Computed values

According to r2SCAN+SOC, a neutral Cu vacancy (next to 2 Ag, 8 Cu and 2 Ir) in IrAgCu6 (space group P4/mmm) (32-atom cell, from the pure elements) has a formation energy E_f of 1.2 eV.
According to PBEsol, hexagonal Zr2VFe3 (10-10) (space group P6_3/mmc) (8.7-Å-thick slab) (remark: doubtful) has an E_vac − EF of 3.6 eV.
At the PET-MAD-S 1.6 (machine-learned potential) level, cubic Ra2LuMoO6 (110) (space group Fm-3m) (11.8-Å-thick slab) shows a specific surface energy of 1.3 J m⁻².
According to WC, the (11-20) surface of In4GaTe3Se2 (space group R-3m) (4.2 Å film) has a DOS within ~0.2 eV of EF of 0.145 states/eV per atom.
According to PBEsol, Ti3Ni2Si4 (space group C2/m) (remark: without LO-TO splitting) has a highest phonon wavenumber at q = 0 (without LO–TO splitting) of 490 cm⁻¹.
According to r²SCAN, hexagonal SrPdTe (space group P-6m2) has a lattice constant a of 4.644 Å, a lattice constant c of 12.84 Å, a calculated density of 6.684 g/cc, a ⟨dNN⟩ of 2.922 Å and a minimum atomic pair distance r_min of 2.681 Å.
When undoped Mg2SiO4 (forsterite, Pnma) is measured, the band gap is 8.4 eV (single crystal). At the HSE06 level, Pb substituting for Si in wadsleyite (Mg2SiO4) (space group Imma) (1 in 8) shows a calculated max. energy gap near EF of 4.082 eV and a calculated highest occupied to lowest unoccupied eigenvalue gap of 4.082 eV.
According to PBEsol, La2CuSn6 (space group Amm2) has a lowest zone-center optical phonon frequency (negative if imaginary) of 38.28 cm⁻¹.
According to HISS, cubic Rb2RuI6 (111) (space group Fm-3m) (6.4-Å-thick slab) has a max. atomic spin moment ms of 1.898 Bohr magnetons.
According to optPBE-vdW, tetragonal Fe8Zn (100) (space group I4/mmm) (8.4-Å-thick slab) (remark: doubtful: it includes the strain energy of another functional's geometry) has a specific surface energy of 2.5 J m⁻².
According to PBEsol, a magnesium substitutional (Mg_W) (12-fold site) in A15 W (1 of 32 replaced) has an energy of substitution of 1.8 eV.
At the vdW-DF-C09 level, the (110) surface of ScPt5Zn4 (space group P4/mmm) (8.2 Å film) (remark: doubtful: it includes the strain energy of another functional's geometry) shows a specific surface energy of 2.1 J m⁻².
At the PBEsol level, a neutral fluorine-site vacancy (V_F) in cubic Cs2NaWF6 (space group Fm-3m) (vs. pure elements, 30 atoms/cell) shows a formation energy E_f of 5.5 eV.
At the HSE06 level, tetragonal Rh5CoAl4 (110) (space group P4/mmm) (8.3-Å-thick slab) shows a magnetic moment per atom of 0.3 Bohr magnetons per atom.
At the HISS level, a sheet of CrSCl (space group P3m1) (1 layer) (remark: doubtful) shows an E_vac − E_CBM of 4.7 eV.
At the HSE03 level, a neutral copper-site vacancy (V_Cu) (4-fold site) in cubic Cu5ZnO8 (space group F-43m) (supercell of 28 atoms) shows a total spin moment ms of the cell of 19 Bohr magnetons and a max. atomic spin moment ms of 1.069 Bohr magnetons.
At the PBEsol level, DyCuSb2 (space group P4/nmm) shows a lattice constant a of 4.294 Å and a lattice constant c of 9.500 Å.
At the r²SCAN level, Pb substituting for Sn in SnZnCrSe4 (space group Imma) (1 in 4) shows a lattice constant a of 7.770 Å, a cell length b of 7.739 Å, a lattice constant c of 10.97 Å, a ⟨d⟩ from the doped site to its 6 NNs of 2.913 Å and a change in average atomic volume of 1.117 %.
According to HSE12s, a copper-for-silver substitution (Cu_Ag) in trigonal AuAgF6 (space group P312) (1 of 6 replaced) has a calculated max. energy gap near EF of 1.774 eV and a calculated highest occupied to lowest unoccupied eigenvalue gap of 1.774 eV.
At the MS0 level, a neutral Al interstitial in Mg14CuAl (space group P-6m2) (48-atom cell) shows a DOS within ~0.4 eV of EF of 0.352 states/eV per atom.
At the r²SCAN level, a neutral Ti-on-W antisite in WTiO4 (space group P21) (24-atom cell, from the pure elements) shows a formation energy E_f of -4.2 eV.
At the r2SCAN+rVV10 level, a nitrogen-for-sulfur substitution (N_S) (site 5 of 5) in monoclinic ordered CdS0.625Te0.375 (space group Cm) (1 of 10 replaced) shows an energy of substitution of 3.7 eV.
According to r²SCAN, orthorhombic ZrNiSi2 (001) (space group Cmcm) (7.6-Å-thick slab) has a ⟨dNN⟩ of 2.387 Å, a film thickness (nucleus to nucleus) of 6.012 Å and a minimum atomic pair distance r_min of 2.185 Å.
At the PBEsol level, orthorhombic Ca2SnO4 (100) (space group Pbam) (11.5-Å-thick slab) shows a specific surface energy of 1.6 J m⁻².
According to PBEsol, a tellurium-for-antimony substitution (Te_Sb) (site 2 of 2) in a sheet of InSbSe (1 of 12 replaced) (remark: doubtful) has an E_vac − EF of 3.8 eV.
At the optPBE-vdW level, a neutral zinc-site vacancy (V_Zn) in hexagonal IrZnGa (space group P-62m) (supercell of 27 atoms) shows a DOS within ~0.4 eV of EF of 0.381 states/eV per atom.
At the PBEsol level, the (010) surface of Pd2Ni3GeSi3 (space group Amm2) (5.4 Å film) shows a DOS within ~0.2 eV of EF of 0.668 states/eV per atom.
According to r²SCAN, the (001) surface of NiAu8 (space group I4/mmm) (8.0 Å film) (remark: doubtful) has a DOS within ~0.2 eV of EF of 0.364 states/eV per atom.
According to r²SCAN, Mn4Ga4Al3In (space group Imm2) (remark: doubtful) has a V/N of 17 Å³ per atom.
At the HSE06 level, the (110) surface of Ti8Ta (space group I4/mmm) (18.4 Å film) shows a calculated VBM–CBM gap of 0.0 eV.
According to HSE06, a neutral Te vacancy (site 1 of 3) in Pb7S3SeTe3 (space group Cm) (42-atom cell) has a calculated max. energy gap near EF of 0.482 eV and a calculated highest occupied to lowest unoccupied eigenvalue gap of 0.283 eV.
According to BLYP, hexagonal YPt2Ga (space group P6_3/mmc) has a DOS within ~0.2 eV of EF of 0.479 states/eV per atom.